DFT results

Ir₂Rh₃Al₅ in P4/mmm, no. 123
functional: hybrid DFT (HSE06)
remark: doubtful: it includes the strain energy of another functional's geometry
ΔEf: -1.29 eV/atom

YSc₂InN₄ in I-4m2, no. 119
functional: hybrid DFT (HSE06)
computed Eg^dir: 1.853 eV